Relaxed structures from a DFT study of randomly placed Mg atoms on Ru sites in RuAl (Pm-3m); 11.8 per 100 lattice sites, or 24% of the Ru sites

They can include metastable forms, forms that only their symmetry keeps from distorting, and reference structures, such as a clean host or a free molecule. Many lattices were held, and may come from another functional. Learned potentials proposed many of the starting structures, and made any amorphous part.

A periodic cell (106 Al, 25 Mg and 81 Ru atoms), relaxed in PBEsol with the lattice free:
212
Lattice="0.0041 -12.1265 6.0558 3.047 -6.059 -12.1008 15.2219 3.0247 3.0244" pbc="T T T"
Ru 3.078 -6.013 -11.982
Al 4.702 -7.487 -10.656
Mg 3.145 -9.129 -9.218
Ru 9.163 -6.06 -9.196
Ru 6.068 -9.099 -9.102
Ru 12.158 -6.048 -9.088
Ru 2.953 -6.052 -9.007
Ru 6.057 -6.07 -8.971
Al 7.801 -7.612 -7.79
Al 7.735 -4.607 -7.793
Al 4.622 -13.705 -7.656
Al 4.653 -10.731 -7.736
Al 4.553 -7.591 -7.727
Al 16.7 -4.574 -7.689
Al 4.531 -4.531 -7.704
Al 7.64 -10.628 -7.639
Al 10.606 -10.432 -7.621
Al 10.613 -7.577 -7.621
Al 13.533 -7.441 -7.597
Al 10.685 -4.645 -7.639
Al 13.606 -4.632 -7.621
Ru 9.206 -12.188 -6.078
Mg 12.082 -12.15 -6.05
Ru 6.083 -12.042 -6.066
Mg 6.082 -9.137 -6.117
Ru 9.046 -9.095 -6.115
Ru 12.227 -9.119 -6.123
Ru 12.069 -6.082 -6.067
Ru 9.027 -6.001 -6.069
Mg 15.16 -3.055 -6.057
Ru 6.097 -15.143 -6.008
Mg 3.179 -12.076 -5.972
Ru 3.15 -9.014 -6.037
Mg 15.207 -9.039 -6.019
Mg 3.035 -6.085 -6.041
Mg 6.233 -6.095 -6.033
Ru 15.198 -6.089 -6.037
Ru 3.117 -3.194 -5.955
Mg 9.231 -3.07 -6.027
Ru 12.154 -3.055 -5.982
Mg 6.082 -2.981 -6.042
Ru 3.03 -15.046 -5.925
Al 10.649 -10.397 -4.59
Al 13.443 -7.577 -4.567
Al 16.875 -7.57 -4.552
Al 13.451 -4.687 -4.586
Al 16.802 -4.695 -4.613
Al 16.742 -1.36 -4.57
Al 4.67 -16.706 -4.543
Al 7.521 -16.72 -4.458
Al 10.752 -13.757 -4.454
Al 4.8 -13.601 -4.508
Al 7.503 -13.61 -4.52
Al 7.634 -10.609 -4.548
Al 16.946 -10.57 -4.514
Al 10.612 -7.591 -4.55
Al 1.362 -4.374 -4.516
Al 13.532 -1.342 -4.503
Al 13.606 -13.847 -4.434
Al 13.526 -10.44 -4.421
Al 7.777 -7.65 -4.365
Al 10.718 -4.662 -4.401
Al 4.648 -4.449 -4.37
Al 10.782 -1.428 -4.439
Al 4.608 -10.581 -4.317
Al 4.611 -7.754 -4.327
Al 7.704 -4.622 -4.28
Mg 3.068 -15.011 -3.093
Ru 3.064 -12.209 -3.062
Ru 12.189 -12.089 -3.081
Ru 15.244 -9.072 -3.115
Mg 15.161 -6.243 -3.064
Ru 6.015 -6.069 -3.086
Ru 9.182 -3.031 -3.083
Ru 9.146 -15.078 -3.026
Ru 6.147 -12.067 -3.012
Mg 9.233 -12.081 -3.029
Mg 15.18 -12.111 -3.011
Ru 9.147 -9.204 -2.995
Ru 3.046 -9.096 -2.963
Ru 6.15 -9.102 -2.982
Ru 12.136 -9.063 -2.992
Ru 9.154 -6.135 -2.992
Ru 12.203 -6.109 -2.951
Mg 15.118 -3.076 -2.984
Ru 12.146 -15.171 -2.946
Ru 6.088 -15.148 -2.912
Ru 15.202 -15.1 -2.93
Mg 2.969 -6.154 -2.902
Ru 12.289 -3.039 -2.892
Mg 2.991 -2.905 -2.925
Ru 6.096 -2.949 -2.943
Al 10.571 -1.472 -1.667
Al 16.811 -13.685 -1.551
Al 7.549 -13.531 -1.579
Al 10.592 -4.666 -1.56
Al 10.823 -13.627 -1.484
Al 13.517 -13.633 -1.482
Al 4.617 -13.462 -1.494
Al 1.522 -10.649 -1.511
Al 4.593 -10.608 -1.45
Al 16.611 -10.475 -1.471
Al 7.61 -7.613 -1.467
Al 10.663 -7.599 -1.454
Al 7.704 -4.64 -1.541
Al 7.829 -1.467 -1.53
Al 13.792 -1.348 -1.546
Al 7.566 -10.563 -1.402
Al 10.76 -10.524 -1.409
Al 13.599 -10.498 -1.409
Al 1.399 -7.716 -1.424
Al 4.686 -7.701 -1.395
Al 13.572 -7.666 -1.379
Al 16.783 -7.603 -1.354
Al 16.721 -4.775 -1.395
Al 4.682 -4.653 -1.43
Al 13.61 -4.732 -1.4
Al 1.384 -4.542 -1.378
Al 1.446 -1.353 -1.398
Al 4.504 -1.356 -1.423
Ru 9.171 -12.238 -0.087
Ru 15.223 -12.187 -0.088
Ru 3.043 -6.105 -0.138
Ru 3.077 -3.018 -0.126
Ru 15.235 -3.032 -0.084
Ru 6.136 0.08 -0.087
Ru 3.043 -12.171 -0.036
Ru 12.166 -12.094 0.008
Ru 3 -9.129 -0.044
Ru 9.172 -9.127 -0.042
Ru 15.206 -9.082 -0.014
Ru 9.111 -6.107 -0.012
Ru 15.203 -6.125 -0.045
Mg 12.141 -3.065 -0.02
Mg 6.14 -2.976 -0.003
Ru 9.243 -3.02 -0.034
Ru 3.067 0.048 0.006
Ru 9.228 0.06 -0.044
Ru 15.25 0.081 0.012
Mg 12.158 0.153 0.037
Ru 6.141 -12.17 0.117
Ru 6.096 -9.128 0.099
Ru 12.156 -9.072 0.088
Ru 6.113 -6.042 0.107
Ru 12.136 -6.021 0.111
Al 1.447 -13.537 1.396
Al 4.427 -10.572 1.417
Al 7.746 -10.574 1.416
Al 4.44 -7.692 1.421
Al 7.712 -7.702 1.415
Al 1.623 -4.673 1.385
Al 4.386 -4.567 1.433
Al 4.472 -13.536 1.457
Al 1.518 -10.631 1.505
Al 10.676 -10.598 1.508
Al 13.697 -10.585 1.508
Al 16.661 -10.537 1.547
Al 1.533 -7.629 1.484
Al 10.625 -7.598 1.538
Al 13.67 -7.582 1.543
Al 10.482 -4.755 1.545
Al 13.853 -4.743 1.521
Al 7.8 -4.553 1.463
Al 4.477 -1.425 1.529
Al 7.715 -1.424 1.504
Al 7.745 -13.547 1.613
Al 10.443 -1.417 1.555
Al 13.94 -1.401 1.553
Al 7.71 1.479 1.556
Al 10.575 1.599 1.625
Al 13.785 1.646 1.633
Ru 6.088 -3.103 2.808
Mg 6.1 -6.135 2.929
Mg 12.18 -3.052 2.948
Ru 12.188 -0.08 2.924
Ru 3.022 -12.169 3.011
Ru 9.167 -12.078 2.982
Ru 15.253 -12.136 2.961
Mg 6.088 -12.036 3.034
Ru 3.014 -9.122 3.006
Ru 9.111 -9.117 2.974
Ru 12.198 -9.094 3.026
Ru 15.227 -9.078 2.972
Ru 3.097 -6.099 2.98
Ru 15.164 -3.062 2.994
Ru 9.145 -3.027 2.979
Ru 6.042 -9.178 3.07
Ru 15.229 -6.153 3.053
Ru 8.998 -6.119 3.108
Ru 15.28 0.055 3.103
Ru 12.213 -12.065 3.17
Ru 12.147 -5.977 3.167
Al 10.614 -10.482 4.448
Al 7.641 -7.758 4.449
Al 10.639 -7.727 4.371
Al 10.458 -4.559 4.383
Al 13.766 -1.443 4.427
Al 4.353 -10.588 4.514
Al 7.795 -10.598 4.518
Al 13.801 -10.49 4.458
Al 13.789 -7.694 4.466
Al 4.405 -7.607 4.527
Al 13.919 -4.655 4.464
Al 1.498 -10.589 4.567
Mg 12.221 -6.158 6
Ru 15.172 -3.015 5.987
Mg 6.044 -9.146 6.062
Ru 9.128 -9.073 6.056
Ru 15.238 -9.121 6.061
Ru 12.179 -9.038 6.095
Ru 15.159 -6.103 6.101
Al 13.877 -7.717 7.62

A periodic cell (106 Al, 25 Mg and 81 Ru atoms), relaxed in PBEsol with the lattice free:
212
Lattice="-3.0365 6.0425 -12.1461 3.0365 -12.0944 -6.0777 -15.2006 -3.0285 0.0009" pbc="T T T"
Al -4.51 -7.678 -16.864
Al -13.77 -7.607 -16.916
Al -10.443 -7.562 -16.88
Al -1.643 -4.614 -16.771
Al -7.747 -7.711 -16.733
Al -4.462 -4.39 -16.693
Mg -12.107 -9.196 -15.221
Ru -9.242 -9.057 -15.198
Ru -3.206 -6.189 -15.203
Mg -15.278 -6.1 -15.196
Mg -11.994 -6.105 -15.182
Ru -9.112 -5.977 -15.178
Ru 0.066 -5.894 -15.191
Ru -6.168 -3.156 -15.162
Mg -6.095 -6.052 -15.125
Ru -3.002 -3.099 -15.121
Mg -12.077 -2.982 -15.115
Ru -15.161 -3.201 -15.048
Mg -9.069 -3.067 -15.021
Al -1.735 -4.782 -13.69
Al -1.764 -1.484 -13.68
Al -16.851 -1.366 -13.729
Al -13.707 -1.323 -13.676
Al -13.774 -10.674 -13.581
Al -7.667 -7.678 -13.59
Al -1.43 -7.494 -13.577
Al -4.582 -1.548 -13.625
Al -10.711 1.418 -13.587
Al -4.5 1.407 -13.603
Al -13.634 -7.782 -13.518
Al -4.604 -7.658 -13.476
Al -10.473 -7.61 -13.485
Al -13.59 -4.495 -13.545
Al -4.508 -4.486 -13.527
Al -7.481 -1.443 -13.544
Al -10.57 -1.342 -13.504
Al -7.538 1.382 -13.525
Al -10.532 -4.635 -13.384
Al -7.572 -4.542 -13.413
Ru -12.091 -9.179 -12.209
Ru -6.1 -9.222 -12.153
Ru -3.006 -9.207 -12.215
Ru -3.114 -6.176 -12.153
Ru -12.242 -6.114 -12.193
Ru -6.108 -6.122 -12.174
Ru -12.14 -3.004 -12.168
Ru -9.097 -2.978 -12.15
Mg -15.256 -2.897 -12.158
Ru -15.271 -0.007 -12.182
Ru -2.984 0.039 -12.156
Ru -12.159 2.956 -12.187
Ru -9.091 3.046 -12.232
Ru -6.036 3.013 -12.2
Ru -3.11 3.049 -12.179
Ru -9.097 -9.134 -12.143
Ru -0.008 -9.103 -12.129
Mg -15.314 -6.212 -12.12
Ru -9.07 -6.107 -12.101
Ru -0.02 -6.005 -12.137
Ru -6.032 -3.017 -12.112
Ru -12.166 -0.04 -12.14
Ru -9.077 0.048 -12.136
Ru -6.032 0.028 -12.113
Ru -2.906 -3.056 -12.025
Ru -15.186 2.978 -12.023
Al -13.764 -10.55 -10.742
Al -10.514 -10.608 -10.687
Al -1.535 -7.622 -10.65
Al -1.709 -4.868 -10.676
Al -4.648 -4.677 -10.71
Al -10.547 -4.647 -10.694
Al -13.5 -4.536 -10.684
Al -10.506 -1.36 -10.708
Al -4.594 -1.411 -10.694
Al -13.575 1.416 -10.714
Al -16.872 1.474 -10.728
Al -7.621 1.493 -10.687
Al -4.48 1.472 -10.698
Al -4.509 4.671 -10.727
Al -7.749 -10.501 -10.612
Al -4.481 -10.386 -10.559
Al -13.437 -7.801 -10.628
Al -10.614 -7.623 -10.629
Al -7.581 -7.61 -10.63
Al -4.61 -7.616 -10.622
Al -7.565 -4.537 -10.62
Al -7.546 -1.45 -10.635
Al -13.747 -1.301 -10.645
Al -1.705 -1.322 -10.616
Al -10.639 1.521 -10.634
Al -1.651 1.664 -10.552
Al -1.444 -10.533 -10.549
Ru -15.19 -3.062 -9.274
Mg -0.019 -3.06 -9.267
Mg -12.12 -2.883 -9.292
Ru 0.097 -9.08 -9.156
Ru -0.02 -6.001 -9.179
Ru -9.149 -2.995 -9.202
Ru -5.971 -2.98 -9.162
Ru -9.104 3.168 -9.169
Mg -12.192 -12.085 -9.053
Ru -12.129 -9.287 -9.058
Ru -6.122 -9.168 -9.149
Ru -9.115 -9.107 -9.104
Ru -3.012 -9.064 -9.104
Ru -9.088 -6.066 -9.105
Ru -6.093 -6.053 -9.12
Mg -3.104 -3.087 -9.127
Ru -12.152 -0.054 -9.097
Ru -3.074 0.024 -9.094
Ru -15.244 0.107 -9.137
Ru -9.078 0.064 -9.093
Mg -5.984 3.063 -9.116
Ru -3.132 3.13 -9.124
Ru -9.033 -12.128 -9.042
Mg -6.072 -12.053 -9.008
Ru -3.102 -6.082 -9.006
Ru -12.197 -6.038 -8.996
Ru -6.066 0.13 -9.021
Al -13.669 -7.723 -7.82
Al -10.58 -7.664 -7.831
Al -10.494 -4.506 -7.841
Al -13.764 -4.423 -7.81
Al -7.59 -1.635 -7.785
Al -10.526 -1.435 -7.757
Al -1.439 -10.472 -7.686
Al -7.543 -7.626 -7.73
Al -4.687 -7.633 -7.708
Al -1.416 -7.633 -7.71
Al -7.531 -4.431 -7.724
Al -10.723 1.591 -7.728
Al -7.718 1.636 -7.726
Al -4.547 -10.352 -7.599
Al 1.314 -7.547 -7.615
Al -1.499 -4.722 -7.618
Al -4.738 -4.542 -7.599
Al -4.565 -1.488 -7.605
Al -13.841 -1.359 -7.636
Al -1.558 -1.268 -7.564
Al -4.357 1.535 -7.584
Al -1.503 1.563 -7.617
Al -10.533 -13.659 -7.496
Al -10.413 -10.599 -7.536
Al 1.364 -10.63 -7.504
Al -7.682 -10.471 -7.481
Al -13.549 1.363 -7.483
Ru -5.957 -12.046 -6.16
Mg -3.068 -12.044 -6.175
Ru -2.975 -3.105 -6.157
Ru -0.145 -12.061 -6.06
Ru -12.19 -11.979 -6.135
Ru 3.002 -12.016 -6.11
Mg -12.198 -9.12 -6.115
Ru -6.107 -8.986 -6.075
Ru -3.029 -8.991 -6.071
Ru -0.021 -9.012 -6.067
Mg -3.044 -6.17 -6.119
Mg -9.116 -6.059 -6.131
Mg -12.233 -6.008 -6.104
Ru -6.135 -6.029 -6.12
Ru 0.11 -5.922 -6.079
Ru -15.012 -3.091 -6.109
Ru -9.224 -3.066 -6.097
Mg -12.14 -3.008 -6.083
Mg -9.2 0.037 -6.1
Ru -3.06 -0.015 -6.074
Mg -6.105 0.065 -6.098
Ru -9.165 -8.907 -5.954
Ru -6.063 -2.956 -6.044
Mg -0.049 -3.011 -6.014
Ru -12.02 -0.159 -6.034
Ru -15.184 -0.031 -5.985
Ru -9.098 -12.095 -5.939
Al -7.463 -10.604 -4.754
Al -10.629 -10.563 -4.662
Al -4.64 -10.443 -4.666
Al -4.644 -4.627 -4.671
Al -4.472 -1.46 -4.65
Al -1.571 1.448 -4.657
Al -7.45 -7.456 -4.591
Al -7.591 -4.525 -4.566
Al -7.636 -1.69 -4.568
Al -4.588 -7.573 -4.507
Al 1.341 -7.575 -4.532
Al -1.46 -4.68 -4.5
Al -13.627 -1.488 -4.497
Al -1.496 -1.286 -4.545
Al -1.487 -7.662 -4.408
Al -10.698 -7.614 -4.36
Al -10.704 -1.629 -4.385
Al -13.761 -7.667 -4.282
Al -10.56 -4.47 -4.296
Al -13.806 -4.402 -4.26
Ru -12.198 -6.053 -3.173
Ru -9.063 -6.131 -3.084
Ru -3.083 -6.013 -3.095
Mg -2.927 -3.058 -3.06
Ru -0.15 -2.979 -3.072
Ru -6.165 -0.07 -3.09
Ru -0.053 -6.082 -3.007
Ru -6.063 -6.014 -3.022
Ru -12.18 -3.041 -2.959
Ru -9.077 -3 -3.019
Mg -6.064 -3.049 -2.96
Ru -15.246 -2.851 -2.999
Ru -3.099 -0.056 -3.032
Al -10.663 -4.567 -1.493
Al -13.742 -4.507 -1.482
Al -4.459 -1.466 -1.464
Al -10.707 -1.613 -1.4
Al -7.68 -1.637 -1.432
Al -1.484 -1.377 -1.449

A periodic cell (106 Al, 25 Mg and 81 Ru atoms), relaxed in PBEsol with the lattice free:
212
Lattice="-0.0038 -6.0423 12.1323 -9.1461 9.0791 6.0767 -12.1845 -9.0721 -3.0335" pbc="T T T"
Al -10.496 -7.718 -1.52
Al -13.67 -7.72 -1.382
Ru -15.122 -5.971 -0.128
Mg -12.13 -5.954 0.007
Ru -9.189 -5.984 0.049
Ru -9.128 -2.88 0.035
Ru -6.088 -2.842 -0.01
Ru -12.191 -9.047 0.142
Al -10.478 -7.674 1.369
Al -13.878 -7.57 1.351
Al -7.532 -4.441 1.388
Al -16.656 -4.415 1.456
Al -13.88 -4.345 1.534
Al -10.557 -4.327 1.476
Al -13.623 -1.586 1.482
Al -4.69 -4.504 1.603
Al -10.781 -1.597 1.639
Al -1.399 -1.594 1.62
Al -7.611 -1.66 1.72
Al -4.616 -1.716 1.707
Al -4.667 1.63 1.761
Ru -9.136 0.038 2.905
Ru -3.091 -0.05 2.93
Mg -12.114 -9.1 3.038
Ru -9.193 -8.981 3.041
Ru -15.243 -6.136 3.009
Ru -6.17 -6.069 3.027
Mg -9.018 -6.046 3.006
Ru -3.046 -3.101 3.008
Ru -18.196 -0.034 3.043
Mg -15.321 -0.017 2.981
Mg -9.186 3.127 3.027
Mg -12.267 -5.982 3.101
Ru -18.208 -3.066 3.061
Ru -12.21 -3.142 3.147
Ru -9.159 -3.118 3.079
Ru -6.146 -3.102 3.092
Ru -15.264 -2.927 3.058
Ru -12.228 0.05 3.074
Ru -6.1 -0.016 3.134
Ru -6.188 3.088 3.182
Al -4.478 1.621 4.348
Al -4.564 -1.706 4.399
Al -1.521 -1.658 4.41
Al -7.71 -1.619 4.499
Al -13.737 -1.521 4.538
Al -10.591 -1.468 4.454
Al -7.718 1.446 4.452
Al -10.565 -10.658 4.614
Al -7.528 -7.622 4.639
Al -4.568 -4.574 4.565
Al -13.941 -4.499 4.607
Al -19.787 -1.494 4.587
Al -10.603 1.297 4.614
Al -13.833 1.432 4.639
Al -16.825 1.614 4.637
Al -13.928 4.672 4.558
Al -7.649 4.757 4.589
Al -13.662 -10.747 4.708
Al -16.692 -4.46 4.663
Al -10.536 -4.473 4.671
Al -7.517 -4.488 4.674
Al -16.805 -1.58 4.65
Al -10.588 4.772 4.659
Al -10.545 -7.584 4.755
Al -13.829 -7.468 4.792
Ru -12.185 -9.085 5.924
Ru -15.273 -9.091 6.008
Ru -9.119 -9.084 6.045
Ru -12.191 -5.973 5.975
Mg -6.064 -0.084 6.026
Ru -15.236 -0.033 6.032
Ru -9.03 0.002 6.043
Ru -9.157 3.048 5.993
Ru -15.195 3.075 6.031
Ru -12.147 -12.189 6.142
Ru -9.1 -6.022 6.065
Ru -6.068 -6.043 6.146
Ru -18.269 -3.013 6.057
Ru -15.211 -3.002 6.134
Mg -12.174 -2.981 6.111
Ru -9.181 -2.977 6.132
Ru -6.064 -2.933 6.098
Ru -3.044 -2.857 6.082
Ru -18.233 -0.028 6.057
Ru -12.232 -0.02 6.113
Mg -3.081 -0.034 6.135
Mg -12.198 3.067 6.136
Mg -6.086 3.101 6.053
Ru -12.222 6.051 6.11
Ru -9.117 6.138 6.099
Ru -15.263 -6.01 6.218
Al -13.701 -10.405 7.441
Al -7.625 -4.492 7.431
Al -10.581 -10.488 7.49
Al -16.875 -7.616 7.482
Al -13.603 -7.633 7.515
Al -7.69 -7.641 7.472
Al -16.853 -4.451 7.545
Al -4.493 -4.45 7.491
Al -19.685 -1.572 7.539
Al -10.544 -1.368 7.486
Al -16.683 1.43 7.498
Al -10.549 1.433 7.483
Al -10.662 -7.575 7.552
Al -10.647 -4.721 7.58
Al -13.7 -4.524 7.62
Al -19.636 -4.359 7.62
Al -1.684 -4.391 7.61
Al -16.765 -1.495 7.619
Al -13.928 -1.52 7.642
Al -7.631 -1.54 7.593
Al -7.703 1.44 7.639
Al -13.918 1.531 7.598
Al -10.632 4.706 7.574
Al -7.612 4.739 7.572
Al -4.578 -1.685 7.77
Al -4.534 1.645 7.809
Ru -6.112 -0.022 8.949
Ru -6.109 -9.027 9.022
Mg -6.123 -6.074 8.996
Ru -12.107 -2.924 9.011
Ru -12.075 2.938 9.016
Ru -6.237 3.042 9.032
Mg -12.113 -12.06 9.051
Ru -9.173 -12.07 9.133
Ru -12.196 -9.177 9.061
Ru -15.266 -8.977 9.066
Ru -9.162 -9.024 9.057
Ru -18.359 -6.059 9.066
Mg -15.269 -6.087 9.12
Ru -12.199 -6.063 9.058
Ru -6.193 -3.076 9.104
Ru -18.226 -2.96 9.123
Mg -9.213 -3.02 9.1
Ru -15.226 -0.003 9.146
Mg -12.232 0.009 9.053
Ru -9.167 -0.013 9.142
Mg -9.161 3.104 9.108
Ru -3.136 -6.084 9.153
Ru -9.023 -5.96 9.226
Ru -15.227 -3.132 9.215
Ru -9.113 5.975 9.166
Ru -3.026 -3.016 9.251
Al -7.675 -7.752 10.505
Al -4.492 -7.79 10.475
Al -10.752 -7.63 10.504
Al -1.545 -4.592 10.485
Al -4.595 -4.405 10.477
Al -4.679 -1.432 10.528
Al -7.622 -10.544 10.599
Al -10.472 -10.402 10.615
Al -13.613 -7.615 10.644
Al -16.974 -4.557 10.61
Al -13.523 -4.519 10.593
Al -10.812 -4.549 10.616
Al -19.654 -4.346 10.638
Al -13.741 -1.539 10.6
Al -16.826 -1.418 10.563
Al -7.458 1.363 10.57
Al -13.799 -10.29 10.656
Al -16.88 -7.623 10.675
Al -7.631 -4.377 10.685
Al -7.557 -1.472 10.696
Al -10.777 1.463 10.698
Al -13.794 1.607 10.674
Al -10.834 4.676 10.673
Al -10.65 -1.496 10.777
Ru -15.277 -5.97 12.032
Ru -12.248 -0.016 12.042
Ru -15.253 -8.948 12.129
Ru -18.381 -6.066 12.105
Ru -12.168 -6.105 12.109
Mg -9.17 -6.119 12.129
Ru -0.088 -5.935 12.102
Mg -15.301 -3.056 12.131
Ru -15.242 -0.071 12.119
Ru -6.034 -0.038 12.098
Ru -9.116 0.134 12.093
Ru -12.161 -9.135 12.15
Mg -3.048 -6.17 12.158
Mg -6.036 -6.109 12.21
Ru -6.025 -3.14 12.168
Ru -18.222 -2.981 12.19
Ru -12.19 -2.997 12.183
Mg -3.102 -2.898 12.177
Ru -12.126 3.054 12.163
Mg -9.105 3.055 12.171
Ru -9.132 6.022 12.165
Ru -9.147 -3.06 12.253
Al -16.868 -7.602 13.546
Al -13.64 -4.657 13.519
Al -7.544 -1.44 13.549
Al -10.655 -1.327 13.485
Al -13.659 1.428 13.544
Al -10.786 -4.627 13.575
Al -13.761 -1.384 13.612
Al -7.449 1.35 13.622
Al -19.625 -4.549 13.69
Al -16.939 -4.539 13.655
Al -16.834 -1.434 13.74
Al -10.861 1.379 13.657
Al -7.515 -4.442 13.779
Al -4.654 -1.392 13.754
Ru -15.181 -3.127 15.076
Mg -12.292 -2.984 15.148
Ru -9.143 0.06 15.111
Ru -12.186 -0.154 15.174
Ru -6.138 -0.027 15.196
Mg -9.062 2.976 15.18
Al -10.682 1.382 16.661
Al -7.512 1.47 16.809
